Computed values

When Nb3V2N5 (niobium vanadium nitride) [Amm2] (under biaxial strain of +2% in the (100) plane) is calculated with PBE, the DOS near EF (about ±0.2 eV) is 0.166 states/eV per atom.
We ran PBEsol on TaReMo2P4 (tantalum rhenium molybdenum phosphide) [Pmm2] (+2% biaxial strain in (001), no Poisson relaxation) and found that its DOS near EF (about ±0.2 eV) is 0.427 states/eV per atom.
When bcc In is calculated with rSCAN, the DOS near EF (about ±0.2 eV) is 0.443 states/eV per atom and the mean carrier speed at the Fermi energy is 15.95 10⁵ m/s.
We ran RPBE on AgPdCuBi [P3m1] and found that its DOS near EF (about ±0.2 eV) is 0.375 states/eV per atom and its mean carrier speed at the Fermi energy is 7.595 10⁵ m/s.
We ran PBE on TaSi2C3 [Imm2] and found that its DOS near EF (about ±0.2 eV) is 0.368 states/eV per atom.
When rock-salt TiN (ε_[110] = -0.75%, uniaxial) is calculated with PBEsol, the DOS near EF (about ±0.2 eV) is 0.401 states/eV per atom, the mean carrier speed at the Fermi energy is 7.324 10⁵ m/s, the elastic strain energy is 0.771 meV/atom and the uniaxial stress (tension positive) is -3.598 GPa.
When FeCo3 [P4/mmm] is calculated with vdW-DF2, the DOS near EF (about ±0.2 eV) is 1.011 states/eV per atom, the mean carrier speed at the Fermi energy is 3.223 10⁵ m/s, the spin polarization P close to the Fermi level is -65.23 % and the largest atomic spin magnetic moment is 2.444 μ_B.
We ran LDA on La2RuAlO6 (lanthanum ruthenium aluminum oxide) [P4/mmm] and found that its DOS near EF (about ±0.2 eV) is 0.377 states/eV per atom and its largest atomic spin magnetic moment is 0.000 μ_B.
We ran PBEsol on the Lu-Y-Ni-In compound LuYNi2In [Amm2] (under biaxial strain of +1% in the (100) plane) and found that its DOS near EF (about ±0.2 eV) is 0.543 states/eV per atom, its elastic strain energy is 1.781 meV/atom and its ⟨σ∥⟩ (tension positive) is 1.460 GPa.
We ran RPBE on NiSnS2 (nickel tin sulfide) [P-3m1] and found that its DOS near EF (about ±0.2 eV) is 0.655 states/eV per atom and its mean carrier speed at the Fermi energy is 4.939 10⁵ m/s.
We ran PBE on FeNi3ZnAl3 [P4mm] and found that its DOS near EF (about ±0.2 eV) is 0.594 states/eV per atom.
When TaWCN [Pmm2] (ε_[001] = +1.5%, uniaxial) is calculated with WC, the DOS near EF (about ±0.2 eV) is 0.098 states/eV per atom.
When Ni2In3 [P-3m1] is calculated with LDA, the DOS near EF (about ±0.2 eV) is 0.318 states/eV per atom.
When Ge2SiC [Pmm2] (at 9 GPa) is calculated with PBEsol, the DOS near EF (about ±0.2 eV) is 0.138 states/eV per atom.
We ran PBE on BiNbSe4 (bismuth niobium selenide) [P-6m2] (-3.6% biaxial strain in (0001), no Poisson relaxation) and found that its DOS near EF (about ±0.2 eV) is 0.844 states/eV per atom.
We ran r²SCAN on LaAgSb2 [P4/nmm] (remark: doubtful) and found that its DOS near EF (about ±0.2 eV) is 0.201 states/eV per atom.